Calculated properties

## monoclinic Y4In2O [P21/m], (10-1) facet, terminated by O over Y
r2SCAN results
tensile surface stress averaged over directions: 1.1 N/m

## monoclinic InGeS3 [C2/m], (20-1) facet, terminated by S over InS
r2SCAN+rVV10 results
tensile surface stress averaged over directions: 0.0 N/m

## ThCr2Si2-type PrCo2P2, (001) facet, terminated by half a plane of Pr over P
r2SCAN results
tensile surface stress averaged over directions: 1.3 N/m

## fcc gold, (100) facet, terminated by Au over Au
r2SCAN results
tensile surface stress averaged over directions: 2.4 N/m

## monoclinic lanthanum(III) tungstate [C2/c], (010) facet, terminated by 4 O over 2 O
r2SCAN results
tensile surface stress averaged over directions: 0.6 N/m

## NiZnSb [F-43m], (100) surface, ending in half a plane of Ni over ZnSb
r2SCAN results
tensile surface stress averaged over directions: 0.5 N/m

## orthorhombic La2Al3Ge4 [Cmce], (010) facet, terminated by half a plane of Al over Ge
r2SCAN results
tensile surface stress averaged over directions: 1.0 N/m

## trigonal BaCa2Te3 [P-3m1], (10-12) facet, terminated by Te over BaCa2Te
r2SCAN+rVV10 results
tensile surface stress averaged over directions: 0.7 N/m

## cubic SrBi3 [Pm-3m], (111) facet, terminated by SrBi3 over SrBi3
r2SCAN+rVV10 results
tensile surface stress averaged over directions: 1.1 N/m

## tetragonal ScNb4C4 [I4/m], (110) facet, terminated by half a plane of Sc over NbC
r2SCAN results
tensile surface stress averaged over directions: 2.1 N/m

## orthorhombic SmCoSi2 [Cmcm], (010) facet, terminated by Si over Sm
r2SCAN results
tensile surface stress averaged over directions: -2.0 N/m

## CdZn3Se4 [P-4m2], (114) surface, ending in CdZn3Se4 over CdZn3Se4
r2SCAN+rVV10 results
tensile surface stress averaged over directions: 0.4 N/m

## D022 VPd3 [I4/mmm], (101) facet, terminated by half a plane of Pd over Pd and V
r2SCAN results
tensile surface stress averaged over directions: 2.2 N/m

## orthorhombic YAuAl [Pnma], (101) facet, terminated by Y2Au over Al
r2SCAN results
tensile surface stress averaged over directions: 0.3 N/m

## LaSe2 [P4/nmm], (111) surface, ending in La over Se
r2SCAN+rVV10 results
tensile surface stress averaged over directions: 1.5 N/m

## monoclinic ZrTaO4 [P21/c], (010) facet, terminated by O over O and ZrTa
r2SCAN results
tensile surface stress averaged over directions: 0.7 N/m

## hexagonal La3ZrSb5 [P63/mcm], (10-10) facet, terminated by La over Sb
r2SCAN+rVV10 results
tensile surface stress averaged over directions: 0.6 N/m

## D022 NbPd3 [I4/mmm], (112) surface, ending in NbPd3 over NbPd3
r2SCAN results
tensile surface stress averaged over directions: 2.3 N/m

## orthorhombic Zn5Al3 [Cmmm], (010) facet, terminated by half a plane of Zn2Al2 over Zn3Al
r2SCAN results
tensile surface stress averaged over directions: 1.3 N/m

## rhombohedral Cd5TeS4 [R3m], (11-20) facet, terminated by Cd5TeS4 over Cd5TeS4
r2SCAN+rVV10 results
tensile surface stress averaged over directions: 0.3 N/m

## cubic antiperovskite Mn3AgN, (111) facet, terminated by half a plane of N over Mn3Ag
r2SCAN results
tensile surface stress averaged over directions: -0.1 N/m

## orthorhombic TiCoP [Pnma], (001) facet, terminated by Ti over P
r2SCAN results
tensile surface stress averaged over directions: 3.0 N/m

## Nb2CS MAX phase, (0001) facet, terminated by half a plane of S over Nb
r2SCAN results
tensile surface stress averaged over directions: 2.7 N/m

## monoclinic La6P3SeS2 [C2/m], (11-2) facet, terminated by La6P3SeS2 over La6P3SeS2
r2SCAN+rVV10 results
tensile surface stress averaged over directions: 1.1 N/m